Relaxed structures from a DFT study of SiHCl2 adsorbed on Si-terminated IrSi(011) (axes b < a < c) precovered with 19.1 Ir per nm²

They can include metastable forms and reference structures, such as a clean host or a free molecule. Learned potentials proposed many of the starting structures, and made any amorphous part.

A slab (Cl2HIr78Si49), relaxed in rev-vdW-DF2 with the first 48 atoms held:
130
Lattice="13.176 0 0 -5.5698 11.9409 0 0 0 27.5" pbc="T T F"
Si 6.923 2.416 6
Si -0.296 2.818 6
Si 2.237 5.401 6
Si 8.194 5.803 6
Si -2.449 8.386 6
Si 3.507 8.788 6
Si 6.04 11.371 6
Si -1.179 11.774 6
Ir 0.398 0.6 6.788
Ir 4.62 2.107 6.788
Ir 8.888 3.585 6.788
Ir -0.066 5.092 6.788
Ir 4.201 6.571 6.788
Ir 8.423 8.078 6.788
Ir -0.485 9.556 6.788
Ir 3.737 11.063 6.788
Ir 6.696 0.194 7.05
Ir 10.963 1.672 7.05
Ir 2.009 3.179 7.05
Ir 6.277 4.657 7.05
Ir -2.677 6.164 7.05
Ir 1.59 7.643 7.05
Ir 5.812 9.15 7.05
Ir -3.096 10.628 7.05
Si 2.703 0.961 7.837
Si 8.66 1.364 7.837
Si 11.193 3.947 7.837
Si 3.973 4.349 7.837
Si 6.506 6.932 7.837
Si -0.713 7.334 7.837
Si 1.82 9.917 7.837
Si 7.777 10.319 7.837
Si 12.434 0.724 8.916
Si 5.215 1.126 8.916
Si 7.747 3.709 8.916
Si 0.528 4.111 8.916
Si 3.061 6.694 8.916
Si 9.018 7.096 8.916
Si -1.625 9.68 8.916
Si 4.331 10.082 8.916
Ir 10.131 0.415 9.704
Ir 1.222 1.894 9.704
Ir 5.444 3.401 9.704
Ir 9.712 4.879 9.704
Ir 0.758 6.386 9.704
Ir 5.025 7.864 9.704
Ir -3.929 9.371 9.704
Ir 0.339 10.849 9.704
Ir 7.532 1.536 9.931
Ir -1.835 7.509 9.926
Ir -2.268 11.92 9.943
Ir -1.363 3.014 10.028
Ir 2.857 4.491 9.984
Ir 7.087 5.934 9.952
Ir 2.439 8.977 10.046
Ir 6.669 10.472 9.999
Si -1.218 5.341 10.725
Si 2.568 11.312 10.742
Si 3.527 2.253 10.823
Si 9.498 2.666 10.78
Si 4.832 5.616 10.836
Si 7.338 8.21 10.792
Si 0.149 8.624 10.808
Si -4.522 11.607 10.783
Si 8.566 5.047 11.747
Si -0.779 11.024 11.743
Si 0.122 2.018 11.811
Si 1.371 5.443 11.836
Si 3.896 7.974 11.829
Si -3.307 8.528 11.843
Si 5.148 11.355 11.811
Si 6.057 2.571 11.861
Ir 6.787 0.372 12.631
Ir 10.9 1.68 12.555
Ir -2.583 6.323 12.574
Ir 5.883 9.175 12.591
Ir 2.092 3.262 12.655
Ir -0.599 4.194 12.68
Ir 1.529 7.696 12.696
Ir 3.224 10.177 12.682
Ir -3.081 10.846 12.681
Ir 8.247 2.808 12.807
Ir 6.299 4.866 12.782
Ir -1.15 8.762 12.779
Ir 7.399 11.743 12.819
Ir 4.241 1.397 12.943
Ir 3.607 5.799 12.919
Ir 8.057 7.386 12.912
Si 8.91 0.611 13.698
Si -0.48 6.593 13.707
Si 4.379 3.624 13.762
Si 8.212 9.604 13.761
Si 2.046 1.007 13.877
Si 5.843 7.002 13.853
Si 10.62 3.65 13.958
Ir 8.782 5.053 14.138
Si 1.383 9.754 14.146
Ir -0.594 10.937 14.111
Ir -0.015 2.109 14.354
Ir 3.774 8.069 14.412
Ir 11.046 0.492 14.985
Ir 1.693 6.425 15.092
Ir 6.714 2.083 15.227
Ir -0.236 4.653 15.22
Ir -2.704 8.069 15.239
Ir 5.966 9.842 15.178
Ir 2.19 3.841 15.305
Ir 3.547 10.639 15.316
Ir -2.978 10.842 15.403
Ir 6.43 4.957 15.519
Ir -5.392 11.639 15.628
Ir 3.992 5.702 15.81
Ir 4.475 0.741 15.901
Ir 4.609 3.252 16.037
Ir 10.61 5.385 16.035
Ir -0.533 7.148 16.045
Ir 8.888 1.233 16.068
Ir 2.069 1.476 16.143
Ir 11.029 2.84 16.056
Ir 8.394 6.62 16.074
Ir 5.972 7.509 16.099
Ir 8.302 9.146 16.051
Ir 1.171 11.534 16.135
Ir 1.673 8.738 16.242
Ir 8.556 3.783 16.387
Ir -0.915 9.715 16.38
H 3.228 9.355 16.664
Si 1.149 10.197 18.019
Cl -0.715 9.745 18.993
Cl 2.425 10.483 19.607

A slab (Cl2HIr78Si49), relaxed in rev-vdW-DF2 with the first 48 atoms held:
130
Lattice="13.176 0 0 -5.5698 11.9409 0 0 0 27.5" pbc="T T F"
Si 6.923 2.416 6
Si -0.296 2.818 6
Si 2.237 5.401 6
Si 8.194 5.803 6
Si -2.449 8.386 6
Si 3.507 8.788 6
Si 6.04 11.371 6
Si -1.179 11.774 6
Ir 0.398 0.6 6.788
Ir 4.62 2.107 6.788
Ir 8.888 3.585 6.788
Ir -0.066 5.092 6.788
Ir 4.201 6.571 6.788
Ir 8.423 8.078 6.788
Ir -0.485 9.556 6.788
Ir 3.737 11.063 6.788
Ir 6.696 0.194 7.05
Ir 10.963 1.672 7.05
Ir 2.009 3.179 7.05
Ir 6.277 4.657 7.05
Ir -2.677 6.164 7.05
Ir 1.59 7.643 7.05
Ir 5.812 9.15 7.05
Ir -3.096 10.628 7.05
Si 2.703 0.961 7.837
Si 8.66 1.364 7.837
Si 11.193 3.947 7.837
Si 3.973 4.349 7.837
Si 6.506 6.932 7.837
Si -0.713 7.334 7.837
Si 1.82 9.917 7.837
Si 7.777 10.319 7.837
Si 12.434 0.724 8.916
Si 5.215 1.126 8.916
Si 7.747 3.709 8.916
Si 0.528 4.111 8.916
Si 3.061 6.694 8.916
Si 9.018 7.096 8.916
Si -1.625 9.68 8.916
Si 4.331 10.082 8.916
Ir 10.131 0.415 9.704
Ir 1.222 1.894 9.704
Ir 5.444 3.401 9.704
Ir 9.712 4.879 9.704
Ir 0.758 6.386 9.704
Ir 5.025 7.864 9.704
Ir -3.929 9.371 9.704
Ir 0.339 10.849 9.704
Ir 7.534 1.538 9.912
Ir 7.096 5.936 9.948
Ir -1.84 7.503 9.907
Ir -2.283 11.91 9.95
Ir -1.364 3.004 10.046
Ir 2.864 4.499 10.005
Ir 2.429 8.977 10.035
Ir 6.67 10.471 9.972
Si -1.227 5.339 10.733
Si 2.574 11.315 10.722
Si 3.527 2.25 10.818
Si 9.499 2.658 10.803
Si 4.853 5.619 10.82
Si 7.347 8.218 10.778
Si 0.114 8.633 10.794
Si -4.533 11.592 10.833
Si 8.585 5.05 11.75
Si -0.803 11.038 11.737
Si 0.125 1.996 11.838
Si 1.343 5.394 11.827
Si 3.887 7.975 11.811
Si 5.151 11.369 11.816
Si 6.074 2.605 11.861
Si -3.294 8.57 11.851
Ir 5.862 9.175 12.533
Ir 6.794 0.398 12.565
Ir 10.915 1.667 12.62
Ir -2.572 6.357 12.561
Ir 1.517 7.651 12.6
Ir 2.076 3.247 12.651
Ir -0.616 4.179 12.692
Ir 3.19 10.163 12.675
Ir 8.262 2.833 12.832
Ir 6.322 4.898 12.772
Ir -1.124 8.798 12.822
Ir -3.066 10.873 12.767
Ir 4.249 1.443 12.94
Ir 3.612 5.799 12.871
Ir 8.053 7.411 12.899
Ir 7.398 11.74 12.893
Si 8.876 0.621 13.71
Si -0.5 6.599 13.717
Si 4.409 3.655 13.775
Si 8.247 9.595 13.771
Si 5.84 7.03 13.853
Si 2.103 1.047 14.006
Si 10.612 3.651 14.015
Si 1.256 9.658 13.987
Ir 8.797 5.094 14.139
Ir -0.598 11.046 14.11
Ir 0.011 2.124 14.405
Ir 3.78 8.122 14.404
Ir 1.683 6.521 15.044
Ir 11.05 0.545 15.05
Ir 6.048 9.964 15.093
Ir 2.193 3.946 15.242
Ir -0.246 4.707 15.233
Ir 3.571 10.665 15.237
Ir 6.719 2.19 15.266
Ir -2.691 8.182 15.3
Ir 6.442 4.996 15.51
Ir -2.993 10.926 15.502
Ir 4.003 5.742 15.699
Ir -5.414 11.79 15.95
Ir 4.561 0.738 15.984
Ir 10.606 5.484 16.044
Ir 8.379 6.701 16.046
Ir 1.219 11.45 16.004
Ir 8.863 1.259 16.061
Ir 11.072 2.91 16.123
Ir 4.575 3.273 16.059
Ir -0.517 7.242 16.06
Ir 5.963 7.597 16.08
Ir 1.65 8.886 16.096
Ir 8.3 9.222 16.087
Ir 2.149 1.646 16.241
Ir 8.575 3.826 16.387
Ir -0.821 9.804 16.364
Si 0.063 0.412 18.144
Cl 11.911 2.029 18.587
Cl 1.914 1.164 18.916
H 7.282 11.35 19.173

A slab (Cl2HIr78Si49), relaxed in rev-vdW-DF2 with the first 48 atoms held:
130
Lattice="13.176 0 0 -5.5698 11.9409 0 0 0 27.5" pbc="T T F"
Si 6.923 2.416 6
Si -0.296 2.818 6
Si 2.237 5.401 6
Si 8.194 5.803 6
Si -2.449 8.386 6
Si 3.507 8.788 6
Si 6.04 11.371 6
Si -1.179 11.774 6
Ir 0.398 0.6 6.788
Ir 4.62 2.107 6.788
Ir 8.888 3.585 6.788
Ir -0.066 5.092 6.788
Ir 4.201 6.571 6.788
Ir 8.423 8.078 6.788
Ir -0.485 9.556 6.788
Ir 3.737 11.063 6.788
Ir 6.696 0.194 7.05
Ir 10.963 1.672 7.05
Ir 2.009 3.179 7.05
Ir 6.277 4.657 7.05
Ir -2.677 6.164 7.05
Ir 1.59 7.643 7.05
Ir 5.812 9.15 7.05
Ir -3.096 10.628 7.05
Si 2.703 0.961 7.837
Si 8.66 1.364 7.837
Si 11.193 3.947 7.837
Si 3.973 4.349 7.837
Si 6.506 6.932 7.837
Si -0.713 7.334 7.837
Si 1.82 9.917 7.837
Si 7.777 10.319 7.837
Si 12.434 0.724 8.916
Si 5.215 1.126 8.916
Si 7.747 3.709 8.916
Si 0.528 4.111 8.916
Si 3.061 6.694 8.916
Si 9.018 7.096 8.916
Si -1.625 9.68 8.916
Si 4.331 10.082 8.916
Ir 10.131 0.415 9.704
Ir 1.222 1.894 9.704
Ir 5.444 3.401 9.704
Ir 9.712 4.879 9.704
Ir 0.758 6.386 9.704
Ir 5.025 7.864 9.704
Ir -3.929 9.371 9.704
Ir 0.339 10.849 9.704
Ir 7.536 1.528 9.921
Ir 7.101 5.956 9.943
Ir -1.853 7.495 9.899
Ir -1.37 3.001 10.025
Ir 2.865 4.512 9.974
Ir 2.434 8.961 10.015
Ir -2.258 11.915 9.994
Ir 6.664 10.465 10.054
Si 3.53 2.273 10.726
Si -1.236 5.339 10.713
Si 2.594 11.278 10.693
Si 9.495 2.669 10.764
Si 4.849 5.64 10.778
Si 0.091 8.626 10.791
Si -4.482 11.562 10.814
Si 7.316 8.22 10.861
Si 8.569 5.073 11.735
Si 0.078 1.974 11.802
Si 6.064 2.52 11.818
Si 1.345 5.366 11.789
Si 3.947 7.974 11.819
Si -0.807 10.956 11.82
Si 5.12 11.307 11.825
Si -3.317 8.565 11.879
Ir 6.735 0.285 12.496
Ir 2.081 3.186 12.529
Ir 1.528 7.618 12.532
Ir 10.878 1.639 12.551
Ir 6.287 4.821 12.649
Ir -2.585 6.391 12.579
Ir -0.606 4.175 12.657
Ir 3.141 10.126 12.691
Ir 4.219 1.355 12.813
Ir 8.245 2.763 12.761
Ir 3.589 5.764 12.819
Ir 5.857 9.212 12.774
Ir 7.388 11.714 12.791
Ir -1.061 8.802 12.918
Ir -3.058 10.797 12.852
Ir 8.013 7.358 12.984
Si 8.862 0.544 13.631
Si -0.416 6.496 13.605
Si 4.367 3.573 13.698
Si 1.994 1.029 13.765
Si 8.156 9.591 13.801
Si 1.116 9.603 13.918
Si 10.66 3.613 13.966
Si 5.851 6.846 13.994
Ir 8.81 4.97 14.088
Ir -0.113 2.062 14.381
Ir 3.773 8.053 14.373
Ir -0.612 11.127 14.377
Ir 10.943 0.502 15.016
Ir 6.163 1.562 15.026
Ir 1.73 6.374 14.969
Ir 2.062 3.808 15.121
Ir -2.802 8.018 15.113
Ir 3.437 10.61 15.247
Ir 6.423 4.184 15.339
Ir -0.32 4.62 15.26
Ir 5.82 9.821 15.44
Ir 4.154 5.527 15.501
Ir 7.696 11.532 15.532
Ir -3.01 10.789 15.616
Ir 8.591 1.368 15.846
Ir 8.12 6.532 15.908
Ir -0.537 7.162 15.863
Ir 1.996 1.409 16.014
Ir 4.262 2.962 15.984
Ir 10.538 5.526 16.03
Ir 1.626 8.768 15.976
Ir 10.9 2.843 16.077
Ir 8.261 9.097 16.066
Ir 5.82 7.421 16.223
Ir 1.268 11.349 16.329
Ir 8.596 3.931 16.472
Ir -0.86 9.643 16.526
Ir 4.374 0.44 16.607
Si -0.112 11.026 18.354
Cl -0.971 9.059 19.019
Cl 3.867 0.493 19.09
H 0.861 11.213 19.459

A slab (Cl2HIr78Si49), relaxed in rev-vdW-DF2 with the first 48 atoms held:
130
Lattice="13.176 0 0 -5.5698 11.9409 0 0 0 27.5" pbc="T T F"
Si 6.923 2.416 6
Si -0.296 2.818 6
Si 2.237 5.401 6
Si 8.194 5.803 6
Si -2.449 8.386 6
Si 3.507 8.788 6
Si 6.04 11.371 6
Si -1.179 11.774 6
Ir 0.398 0.6 6.788
Ir 4.62 2.107 6.788
Ir 8.888 3.585 6.788
Ir -0.066 5.092 6.788
Ir 4.201 6.571 6.788
Ir 8.423 8.078 6.788
Ir -0.485 9.556 6.788
Ir 3.737 11.063 6.788
Ir 6.696 0.194 7.05
Ir 10.963 1.672 7.05
Ir 2.009 3.179 7.05
Ir 6.277 4.657 7.05
Ir -2.677 6.164 7.05
Ir 1.59 7.643 7.05
Ir 5.812 9.15 7.05
Ir -3.096 10.628 7.05
Si 2.703 0.961 7.837
Si 8.66 1.364 7.837
Si 11.193 3.947 7.837
Si 3.973 4.349 7.837
Si 6.506 6.932 7.837
Si -0.713 7.334 7.837
Si 1.82 9.917 7.837
Si 7.777 10.319 7.837
Si 12.434 0.724 8.916
Si 5.215 1.126 8.916
Si 7.747 3.709 8.916
Si 0.528 4.111 8.916
Si 3.061 6.694 8.916
Si 9.018 7.096 8.916
Si -1.625 9.68 8.916
Si 4.331 10.082 8.916
Ir 10.131 0.415 9.704
Ir 1.222 1.894 9.704
Ir 5.444 3.401 9.704
Ir 9.712 4.879 9.704
Ir 0.758 6.386 9.704
Ir 5.025 7.864 9.704
Ir -3.929 9.371 9.704
Ir 0.339 10.849 9.704
Ir 7.535 1.531 9.892
Ir 7.106 5.953 9.949
Ir -1.85 7.497 9.911
Ir -1.371 3.003 10.018
Ir 2.868 4.514 10.001
Ir 2.432 8.955 10.015
Ir 6.672 10.468 10.037
Ir -2.262 11.931 9.983
Si -1.242 5.34 10.723
Si 2.6 11.278 10.661
Si 3.522 2.283 10.757
Si 9.469 2.675 10.783
Si 4.871 5.624 10.802
Si 7.326 8.218 10.845
Si 0.098 8.624 10.805
Si -4.499 11.584 10.814
Si 0.097 1.994 11.805
Si 6.075 2.562 11.833
Si 8.596 5.055 11.77
Si 1.345 5.372 11.807
Si 3.948 7.956 11.817
Si -0.82 10.968 11.79
Si 5.138 11.306 11.804
Si -3.305 8.549 11.88
Ir 6.742 0.31 12.423
Ir 10.88 1.643 12.514
Ir 2.079 3.213 12.614
Ir -2.573 6.378 12.616
Ir 1.529 7.624 12.564
Ir 3.153 10.115 12.649
Ir -0.615 4.179 12.668
Ir 6.332 4.835 12.71
Ir 5.867 9.205 12.73
Ir 4.224 1.36 12.835
Ir 3.606 5.773 12.838
Ir -3.087 10.816 12.768
Ir 7.376 11.732 12.819
Ir 8.259 2.742 12.858
Ir -1.082 8.817 12.902
Ir 8.028 7.358 12.953
Si 8.883 0.481 13.536
Si 4.369 3.585 13.75
Si -0.425 6.543 13.664
Si 8.163 9.583 13.784
Si 2.052 1.002 13.868
Si 10.605 3.606 13.919
Si 5.852 6.9 13.958
Si 1.199 9.594 13.96
Ir 8.807 5.008 14.178
Ir -0.526 11.11 14.285
Ir -0.051 2.086 14.366
Ir 3.774 8.082 14.394
Ir 6.219 1.636 14.912
Ir 10.963 0.535 14.97
Ir 1.754 6.414 15.004
Ir 2.117 3.854 15.234
Ir -0.286 4.643 15.231
Ir -2.745 8.078 15.242
Ir 3.4 10.68 15.213
Ir 6.472 4.278 15.389
Ir 5.799 9.857 15.38
Ir 4.174 5.539 15.518
Ir -3.02 10.8 15.527
Ir 7.695 11.584 15.539
Ir 8.64 1.529 15.787
Ir 10.981 2.901 16.04
Ir 4.354 2.972 16.046
Ir 8.231 6.597 15.99
Ir -0.499 7.164 15.977
Ir 1.618 8.802 16.049
Ir 2.02 1.461 16.116
Ir -2.555 5.54 16.1
Ir 8.238 9.146 16.064
Ir 5.886 7.452 16.184
Ir 4.365 0.431 16.358
Ir -0.868 9.664 16.419
Ir 1.168 11.371 16.369
Ir 8.64 4.044 16.625
Si 8.992 1.335 18.006
Cl 2.041 11.687 18.652
H 10.188 1.011 18.83
Cl 8.236 3.116 18.979

A slab (Cl2HIr78Si49), relaxed in rev-vdW-DF2 with the first 48 atoms held:
130
Lattice="13.176 0 0 -5.5698 11.9409 0 0 0 27.5" pbc="T T F"
Si 6.923 2.416 6
Si -0.296 2.818 6
Si 2.237 5.401 6
Si 8.194 5.803 6
Si -2.449 8.386 6
Si 3.507 8.788 6
Si 6.04 11.371 6
Si -1.179 11.774 6
Ir 0.398 0.6 6.788
Ir 4.62 2.107 6.788
Ir 8.888 3.585 6.788
Ir -0.066 5.092 6.788
Ir 4.201 6.571 6.788
Ir 8.423 8.078 6.788
Ir -0.485 9.556 6.788
Ir 3.737 11.063 6.788
Ir 6.696 0.194 7.05
Ir 10.963 1.672 7.05
Ir 2.009 3.179 7.05
Ir 6.277 4.657 7.05
Ir -2.677 6.164 7.05
Ir 1.59 7.643 7.05
Ir 5.812 9.15 7.05
Ir -3.096 10.628 7.05
Si 2.703 0.961 7.837
Si 8.66 1.364 7.837
Si 11.193 3.947 7.837
Si 3.973 4.349 7.837
Si 6.506 6.932 7.837
Si -0.713 7.334 7.837
Si 1.82 9.917 7.837
Si 7.777 10.319 7.837
Si 12.434 0.724 8.916
Si 5.215 1.126 8.916
Si 7.747 3.709 8.916
Si 0.528 4.111 8.916
Si 3.061 6.694 8.916
Si 9.018 7.096 8.916
Si -1.625 9.68 8.916
Si 4.331 10.082 8.916
Ir 10.131 0.415 9.704
Ir 1.222 1.894 9.704
Ir 5.444 3.401 9.704
Ir 9.712 4.879 9.704
Ir 0.758 6.386 9.704
Ir 5.025 7.864 9.704
Ir -3.929 9.371 9.704
Ir 0.339 10.849 9.704
Ir 7.53 1.532 9.925
Ir 7.096 5.942 9.95
Ir -1.84 7.506 9.913
Ir -2.269 11.918 9.94
Ir -1.365 3.011 10.031
Ir 2.866 4.495 9.998
Ir 2.442 8.986 10.029
Ir 6.67 10.475 10.015
Si -1.225 5.341 10.723
Si 2.564 11.318 10.747
Si 3.531 2.25 10.819
Si 9.492 2.664 10.795
Si 4.853 5.622 10.825
Si 7.327 8.22 10.816
Si 0.127 8.638 10.777
Si -4.512 11.6 10.803
Si 0.127 2.023 11.816
Si 8.583 5.061 11.755
Si 1.373 5.395 11.819
Si 3.932 7.997 11.82
Si -0.779 11.049 11.754
Si 5.147 11.37 11.823
Si 6.084 2.588 11.865
Si -3.305 8.549 11.856
Ir 10.906 1.688 12.58
Ir -2.569 6.348 12.568
Ir 1.54 7.652 12.563
Ir 6.806 0.388 12.65
Ir 2.106 3.261 12.662
Ir -0.595 4.191 12.677
Ir 5.895 9.226 12.663
Ir 3.203 10.167 12.69
Ir -3.075 10.849 12.715
Ir 8.263 2.824 12.837
Ir 6.327 4.885 12.773
Ir -1.115 8.777 12.799
Ir 7.408 11.766 12.841
Ir 4.258 1.422 12.926
Ir 3.639 5.816 12.894
Ir 8.057 7.392 12.925
Si 8.913 0.641 13.745
Si -0.464 6.589 13.69
Si 4.409 3.642 13.767
Si 8.202 9.616 13.762
Si 2.065 1.012 13.884
Si 5.869 7.006 13.906
Si 1.228 9.629 13.947
Si 10.639 3.657 13.978
Ir 8.817 5.071 14.149
Ir -0.599 11.003 14.132
Ir 0.023 2.131 14.381
Ir 3.815 8.129 14.41
Ir 11.096 0.539 15.019
Ir 1.733 6.492 15.004
Ir -0.224 4.69 15.216
Ir 6.776 2.152 15.313
Ir 2.188 3.896 15.292
Ir -2.64 8.134 15.263
Ir 5.959 9.893 15.286
Ir 3.525 10.68 15.251
Ir 6.467 4.93 15.514
Ir -2.901 10.892 15.49
Ir -5.341 11.653 15.624
Ir 4.03 5.697 15.682
Ir 4.621 0.7 16.023
Ir 4.586 3.224 16.041
Ir -0.463 7.22 16.018
Ir 1.691 8.87 16.038
Ir 8.356 9.187 16.037
Ir 8.953 1.262 16.119
Ir 2.201 1.519 16.13
Ir 11.082 2.896 16.083
Ir -2.528 5.457 16.053
Ir 8.418 6.66 16.059
Ir 5.993 7.514 16.147
Ir 1.288 11.468 16.307
Ir 8.614 3.82 16.417
Ir -0.812 9.781 16.487
Si 1.29 11.155 18.555
Cl -0.389 9.765 18.93
H 2.391 10.46 19.273
Cl 6.364 0.859 19.703

A slab (Cl2HIr78Si49), relaxed in rev-vdW-DF2 with the first 48 atoms held:
130
Lattice="13.176 0 0 -5.5698 11.9409 0 0 0 27.5" pbc="T T F"
Si 6.923 2.416 6
Si -0.296 2.818 6
Si 2.237 5.401 6
Si 8.194 5.803 6
Si -2.449 8.386 6
Si 3.507 8.788 6
Si 6.04 11.371 6
Si -1.179 11.774 6
Ir 0.398 0.6 6.788
Ir 4.62 2.107 6.788
Ir 8.888 3.585 6.788
Ir -0.066 5.092 6.788
Ir 4.201 6.571 6.788
Ir 8.423 8.078 6.788
Ir -0.485 9.556 6.788
Ir 3.737 11.063 6.788
Ir 6.696 0.194 7.05
Ir 10.963 1.672 7.05
Ir 2.009 3.179 7.05
Ir 6.277 4.657 7.05
Ir -2.677 6.164 7.05
Ir 1.59 7.643 7.05
Ir 5.812 9.15 7.05
Ir -3.096 10.628 7.05
Si 2.703 0.961 7.837
Si 8.66 1.364 7.837
Si 11.193 3.947 7.837
Si 3.973 4.349 7.837
Si 6.506 6.932 7.837
Si -0.713 7.334 7.837
Si 1.82 9.917 7.837
Si 7.777 10.319 7.837
Si 12.434 0.724 8.916
Si 5.215 1.126 8.916
Si 7.747 3.709 8.916
Si 0.528 4.111 8.916
Si 3.061 6.694 8.916
Si 9.018 7.096 8.916
Si -1.625 9.68 8.916
Si 4.331 10.082 8.916
Ir 10.131 0.415 9.704
Ir 1.222 1.894 9.704
Ir 5.444 3.401 9.704
Ir 9.712 4.879 9.704
Ir 0.758 6.386 9.704
Ir 5.025 7.864 9.704
Ir -3.929 9.371 9.704
Ir 0.339 10.849 9.704
Ir 7.537 1.535 9.92
Ir 7.1 5.946 9.94
Ir -1.841 7.485 9.936
Ir -2.275 11.907 9.946
Ir -1.379 3.002 10
Ir 2.863 4.503 9.987
Ir 2.442 8.985 10.025
Ir 6.668 10.477 10.022
Si 2.58 11.31 10.727
Si 3.534 2.248 10.773
Si 9.508 2.666 10.793
Si -1.228 5.303 10.812
Si 4.841 5.636 10.787
Si 7.329 8.223 10.818
Si 0.125 8.626 10.784
Si -4.517 11.607 10.807
Si 8.595 5.08 11.734
Si 0.069 2.075 11.826
Si 6.077 2.551 11.837
Si 1.347 5.414 11.823
Si 3.926 7.986 11.815
Si -0.792 11.016 11.752
Si 5.151 11.402 11.831
Si -3.298 8.553 11.859
Ir 6.785 0.363 12.579
Ir 10.911 1.735 12.628
Ir 2.063 3.219 12.569
Ir 1.558 7.672 12.562
Ir 6.286 4.862 12.683
Ir -2.591 6.375 12.663
Ir 5.881 9.226 12.666
Ir 3.205 10.173 12.689
Ir 8.248 2.805 12.795
Ir 3.611 5.775 12.847
Ir -1.106 8.779 12.817
Ir -3.058 10.846 12.76
Ir 7.407 11.775 12.838
Ir 4.233 1.409 12.883
Ir -0.569 4.317 12.88
Ir 8.046 7.398 12.931
Si 8.881 0.614 13.711
Si 4.454 3.611 13.722
Si -0.446 6.593 13.741
Si 1.994 1.039 13.798
Si 8.186 9.628 13.76
Si 5.845 6.975 13.855
Si 1.247 9.622 13.977
Si 10.662 3.724 14.12
Ir 8.742 5.034 14.091
Ir -0.593 11.021 14.149
Ir -0.066 2.112 14.414
Ir 3.785 8.078 14.38
Ir 11.029 0.489 15.033
Ir 1.678 6.456 14.987
Ir 2.219 3.863 15.119
Ir 6.63 2.05 15.232
Ir 3.521 10.615 15.248
Ir -2.675 8.007 15.27
Ir 5.937 9.82 15.291
Ir 6.4 4.867 15.44
Ir -2.957 10.856 15.497
Ir -5.402 11.603 15.636
Ir 3.994 5.675 15.668
Ir -0.133 4.468 15.775
Ir 2.13 1.487 16.047
Ir 4.494 3.159 16.014
Ir 8.338 6.604 16.016
Ir 8.348 9.136 16.02
Ir 4.546 0.619 16.085
Ir 8.792 1.169 16.063
Ir -0.493 7.133 16.083
Ir 5.92 7.435 16.11
Ir 1.644 8.795 16.068
Ir 1.2 11.34 16.083
Ir 10.919 2.787 16.192
Ir 10.545 5.416 16.229
Ir 8.485 3.719 16.324
Ir -0.844 9.697 16.375
H 0.514 3.495 16.866
Si -1.085 4.948 17.866
Cl -1.454 3.264 19.081
Cl -0.248 6.282 19.222
